First-principles data

ZnPbSn2O6 (R3, no. 146)
functional: PBEsol
mean electron effective mass: 0.49 m_e

In3Al2B3P8 (P222, no. 16), +2% biaxial strain in the (010) plane, other dimensions held
functional: MS-B86bl
mean electron effective mass: 0.29 m_e

TlPbCl3 (thallium lead trichloride) (Pnma, no. 62)
functional: PBEsol
remark: doubtful
mean electron effective mass: 0.47 m_e

ScAsS4 (I-4, no. 82)
functional: HSE06
remark: doubtful: it relaxed to a cell whose proportions differ from the given one's by over 8%
mean electron effective mass: 0.80 m_e

SrS3 (strontium trisulfide) (Aea2, no. 41), -2.4% biaxial strain in the (001) plane
functional: PBEsol
remark: doubtful: two programs disagree under PBEsol
mean electron effective mass: 0.65 m_e

R-Nb2O5 (C2/m), +2% biaxial strain in the (010) plane
functional: HSE06
mean electron effective mass: 0.71 m_e
experimental value: Nb2O5 (α): electron mass 4 m_e (oxygen-deficient, n-type, Seebeck effect)

KPF6 (potassium hexafluorophosphate) (R-3, no. 148), +5.4% shear strain between [0001] and [11-20]
functional: HISS
mean electron effective mass: 0.59 m_e

K2TeF2Cl4 (I4/mmm, no. 139)
functional: PBEsol
mean electron effective mass: 0.74 m_e